1. cesium lanthanum cerium sulfide (Cs₄LaCe₃S₈) (R-3m): r²SCAN+rVV10 shifted to the HSE06 gap RI (long-wavelength limit) 2.00, electronic contribution to the dielectric constant 4.02, n(589 nm) 2.06, birefringence Δn at long wavelengths 0.068, refractive-index anisotropy at 589 nm 0.080, V_d 23
2. copper palladium fluoride (CuPd₃F₉) (Cc): r²SCAN shifted to the HSE06 gap RI (long-wavelength limit) 2.00, electronic contribution to the dielectric constant 3.99, n(589 nm) 2.26, birefringence Δn at long wavelengths 0.155, refractive-index anisotropy at 589 nm 0.234, direct absorption edge (α = 1 μm⁻¹) 2.52 eV
3. potassium strontium phosphide (KSrP) (Pnma): r²SCAN+rVV10 shifted to the HSE06 gap RI (long-wavelength limit) 2.37, electronic contribution to the dielectric constant 5.64, n(589 nm) 2.67, birefringence Δn at long wavelengths 0.047, refractive-index anisotropy at 589 nm 0.112, direct absorption edge (α = 1 μm⁻¹) 2.53 eV
4. SrUO4 (Pbcm): r²SCAN shifted to the HSE06 gap RI (long-wavelength limit) 2.01, electronic contribution to the dielectric constant 4.04, n(589 nm) 2.06, birefringence Δn at long wavelengths 0.054, refractive-index anisotropy at 589 nm 0.043, V_d 29
5. In3 S6 Sb1 (P2₁/m): r²SCAN+rVV10 shifted to the HSE06 gap RI (long-wavelength limit) 2.92, electronic contribution to the dielectric constant 8.53, n(589 nm) 3.32, birefringence Δn at long wavelengths 0.213, refractive-index anisotropy at 589 nm 0.316, direct absorption edge (α = 1 μm⁻¹) 2.44 eV
6. sodium calcium neptunium bromide (Na₂CaNpBr₈) (P2/m): r²SCAN+rVV10 shifted to the HSE06 gap RI (long-wavelength limit) 1.83, electronic contribution to the dielectric constant 3.36, n(589 nm) 1.92, birefringence Δn at long wavelengths 0.039, refractive-index anisotropy at 589 nm 0.027, direct absorption edge (α = 1 μm⁻¹) 2.39 eV
7. ordered Ba₀.₅Ca₀.₅I₂ (P2/m): r²SCAN+rVV10 shifted to the HSE06 gap RI (long-wavelength limit) 1.90, electronic contribution to the dielectric constant 3.60, n(589 nm) 1.95, birefringence Δn at long wavelengths 0.039, refractive-index anisotropy at 589 nm 0.044, V_d 23
8. As1 Br5 Rb2 (I4mm): r²SCAN+rVV10 shifted to the HSE06 gap RI (long-wavelength limit) 1.97, electronic contribution to the dielectric constant 3.88, n(589 nm) 2.07, birefringence Δn at long wavelengths 0.230, refractive-index anisotropy at 589 nm 0.299, V_d 12